We ran RPBE on a Si3≡Si• dangling bond near the HfO₂/Si(001) interface (0.7 Å into the Si from interface 2, the lower (001) face of Si against HfO2, total charge 0, reaction: Si-H + NH3 → Si-NH2 + H2) (remark: one path at one site in one model; an end point may not be fully relaxed; more than one step, with one saddle converged; the products have a lower arrangement; not checked against measurements) and found that its back-reaction barrier, E_b,rev is 1.05 eV.

We ran HSE06 on r2SCAN geometries on an In atom (bonded to 6 O; 3.18 Å from the defect) at interstitial H (charge -1; as a hydroxyl; nearest metals In at 2.7 Å, In at 2.8 Å, In at 2.9 Å, In at 3.2 Å and In at 3.7 Å) in amorphous In₂O₃ (remark: such values missed their lab check, which had only other elements; a learned potential made the glass; metals trap two of the electrons, and in HSE06 such forms are almost never as stable as charge +1) and found that its ¹¹⁵In quadrupolar coupling constant C_Q is 184 MHz.

When the etch step (*Si)2(*SiBr)SiBr + H2O(g) → (*Si)2(*SiBr)Si(OH) + HBr(g) (H2O replacing Br) on Si(100)(2×1) with two Br atoms per dimer (one on each Si) (supercell cross-section 1.18 nm²) is calculated with r2SCAN+rVV10 (remark: this method missed its lab check on barriers; a higher saddle may lie on the way; the saddle covers only a later part of the step; the saddle covers only part of the step; the saddle may be that of another motion), the backward activation energy E_a,b (adsorbed products as reference) is 0.69 eV.

When wurtzite ZnO with Li on 16.7% of the cation sites and Ga on 16.7% of the cation sites (stress-free, one quasi-random Zn32Li8Ga8O48 cell, uniform polarization reversal through the layered hexagonal structure) is calculated with HSE06 on r2SCAN+rVV10 geometries, the calculated energy band gap (at the transition state) is 2.20 eV.

When the reaction Ru(CH2CHCHCH2)(PhEt)* → Ru(PhEt)* + CH2CHCHCH2* on Ru(0001) precovered with 7.5 H per nm² (1.59 nm² cell, PhEt: ethylbenzene) is calculated with harmonic transition-state theory on rev-vdW-DF2 (remark: this method missed its lab check on clean surfaces' barriers; a bond is so stretched that an adsorbate may be little more than its pieces; the barrier may be far too high, as the path may not begin at the reactant's lowest pose; DFT didn't follow the whole path; may be too fast, as any rise to the separated fragments isn't counted), the log₁₀ of the forward rate constant k_f (s⁻¹) at 200 °C is 0.7, the log₁₀ of the forward rate constant k_f (s⁻¹) at 300 °C is 2.7 and the log₁₀ of the forward rate constant k_f (s⁻¹) at 400 °C is 4.1.

We ran LAK on r2SCAN geometries on F-43m InAs containing 2.8×10²⁰ cm⁻³ of Hg_In defects (1.56% of In sites) (periodically repeated neutral impurity, at the pure host's r2SCAN+rVV10 lattice constants, SOC not included) (remark: not checked against measurements) and found that its dopant-induced energy shift of the lowest-lying state split from the valence-band edge is -0.323 eV, its weight of the lowest split VBM level in the spectral function is 9 %, its shift of the second-lowest VBM sublevel (doped − undoped) is 0.077 eV and its spectral weight (SW) of the second lowest of the levels split from the top of the valence band is 90 %.

When the etch step (*O)2SnF2 + HF(g) + H2O(g) → (*O)SnF3···*OH + H2O(g) (HF adding across the Sn-O back bond, with H2O as the proton's relay; once the site has reacted with 1 HF; Sn in place of the reacting Si atom; the site also has a dative bond to *OH) on α-cristobalite SiO₂(101) surface with 4.9 single silanols/nm² (supercell cross-section 1.63 nm²) is calculated with r2SCAN+rVV10 (remark: this method missed its lab check on barriers; a barrierless path may exist; a higher saddle may lie on the way; the saddle covers only a later part of the step), the E_a (from the adsorbed state) is 0.41 eV.

When (Ba,Nb)-codoped ZrO₂ in the non-polar Pbcn phase, with Ba on 6.25% and Nb on 12.5% of cation sites (relaxed lattice parameters and positions (zero stress), one Zr₂₆Nb₄Ba₂O₆₄ SQS, no configurational averaging) is calculated with r2SCAN+rVV10, the effective coordination number (ECN) of Nb is 5.4, the average length of bonds to Nb is 1.981 Å, the effective coordination number (ECN) of Zr is 5.8, the average length of bonds to Zr is 2.103 Å, the effective coordination number (ECN) of Ba is 7.4 and the average length of bonds to Ba is 2.580 Å.